Simulation summary

Task: estimate the r2SCAN+rVV10 result for Pb2EuI6 (P-31m).
Answer: modulus of rigidity 7 GPa and Young's modulus E 18 GPa